First-principles data

We ran r2SCAN+rVV10 on monoclinic In₃Al₂GaS₃Se₃ (space group Cm, #8) (remark: doubtful: it includes the strain energy of another functional's geometry) and found that its ΔH_mix relative to InGaSSe (P3m1) and InAlSSe (P3m1) is -2.835 meV per atom.